DFT results

Formula & Symmetry & Case & Functional & Result \\
\hline
Eu3Ag2In9 & Immm & - & r2SCAN & atomic volume 26 A^3/atom \\
AcSeS & #62 & (201)-oriented surface & r2SCAN & surface energy γ 0.6 J/m^2 \\
Pd$_{2}$B & #58 & - & r2SCAN & ρ$_{el}$-ph (T = 300 K, lowest-resistivity direction) 7.78 μΩ-cm \\
CaPtBi & F-43m & - & r2SCAN & difference in %R between polarizations (λ = 633 nm) 0 points; redness minus yellowness (a* − b*) 16 \\
TiMoB4 & P6/mmm & - & r2SCAN & compression modulus 289 GPa \\
YCu3Ga2 & P6/mmm & - & r2SCAN & formation energy -0.4 eV per atom \\
barium cuprate & #63 & - & r²SCAN+U & calculated density 5.86 g cm⁻³ \\
HfZn2Al & P4/mmm & (112) surface & PBEsol & E$_{vac}$ − E$_{F}$ 4.1 eV \\
Ba$_{4}$Pt$_{9}$Au$_{3}$ & #166 & - & r²SCAN, intrinsic part, bands filled at 300 K & spin Hall conductivity σ$_{SH}$ from the r2SCAN meta-GGA 687 ħ/e S/cm; collinear spin Hall conductivity from r2SCAN with spins parallel to the spin current 1094 ħ/e S/cm \\
Cu$_{5}$Zn$_{3}$FeS$_{9}$ & #157 & wavelength: 555, thickness: 200 & r²SCAN, from the optical spectrum & intraband plasma frequency 2.65 eV \\
aluminum antimonate & #109 & - & G₀W₀@r²SCAN & calculated G0W0 band gap to which the spectrum is shifted 4.49 eV; calculated G₀W₀ gap 4.49 eV \\
PbSb$_{2}$Te$_{4}$ & #166 & temperature: 600, bands: hse06, carriers: holes, doping: 19 & strained cells' stresses (r²SCAN+rVV10) & longitudinal modulus used as AMSET input 62 GPa \\